We ran r2SCAN on AuCuO2 (No. 194) and found that its DOS near EF (about ±0.2 eV) is 0.289 states/eV per atom, its spin polarization near the Fermi level is -1.08 % and its maximum site-projected spin moment is 0.900 μB.
We ran r2SCAN+SOC on Ga2InTe4 (No. 121) and found that its DOS near EF (about ±0.2 eV) is 0.344 states/eV per atom.
We ran HSE06 on a (100)-oriented surface of NiPdFe (No. 107) (5.2 Å thick) and found that its DOS near EF (about ±0.2 eV) is 0.443 states/eV per atom and its spin polarization near the Fermi level is -33.83 %.
We ran HSE06 on a slab model of the (001) surface of IrBaAs2 (around 11 Å in thickness, indices relative to the ordered structure's axes, outermost Ir exchanged for Co) and found that its DOS near EF (about ±0.2 eV) is 0.325 states/eV per atom.
We ran LDA on CoSc2Si2 (No. 12) and found that its DOS near EF (about ±0.2 eV) is 0.733 states/eV per atom.
When Nd2Cu2Cd (Cmmm) is calculated with PBEsol, the DOS near EF (about ±0.2 eV) is 2.689 states/eV per atom, the spin polarization near the Fermi level is 77.91 % and the maximum site-projected spin moment is 3.337 μB.
When Mo3VTa2 (No. 123) is calculated with r2SCAN, the DOS near EF (about ±0.2 eV) is 0.715 states/eV per atom.
We ran HSE06 on a (10-10)-oriented surface of Al3Pd2RhZr3 (No. 189) (18.5 Å thick) and found that its DOS near EF (about ±0.2 eV) is 0.488 states/eV per atom.
We ran HSE06 on RhNb (No. 11) and found that its DOS near EF (about ±0.2 eV) is 0.550 states/eV per atom and its mean magnitude of the group velocity on the Fermi surface is 5.964 10⁵ m/s.
We ran TASK on RhSm (No. 221) and found that its DOS near EF (about ±0.2 eV) is 3.586 states/eV per atom, its mean magnitude of the group velocity on the Fermi surface is 1.072 10⁵ m/s, its spin polarization near the Fermi level is 84.64 % and its maximum site-projected spin moment is 5.344 μB.
We ran r2SCAN on a (001) film of Au3Cu2 (about 13 Å thick ({111} on the underlying tetragonal axes), with Pd for the outermost Au) and found that its DOS near EF (about ±0.2 eV) is 0.287 states/eV per atom.
We ran HSE06 on V3Mo (Fm-3m) and found that its DOS near EF (about ±0.2 eV) is 1.132 states/eV per atom and its mean magnitude of the group velocity on the Fermi surface is 5.295 10⁵ m/s.